RPBE at r²SCAN's lattice gives the B_C-P_Si associate in 3C-SiC in F-43m (3C polytype, charge 0, C3v symmetry) a ⟨d(P–C)⟩ over 3 C neighbors of the defect P of 1.841 angstrom and a bond length r(B–P) in the defect centre of 1.847 angstrom.